PBEsol on rescaled r²SCAN geometries gives phosphorus trapped by the cobalt vacancy in CoSi (cobalt silicide) in P213 (P next to 6 Co and 4 Si, one Si atom moved from its own site to a site of Co) (remark: not checked against measurements) a binding energy of interstitial P to the vacancy (positive if they attract, without zero-point energy) of 3.55 eV and a binding energy of interstitial P to the vacancy (positive if they attract, with zero-point energy from r2SCAN) of 3.56 eV.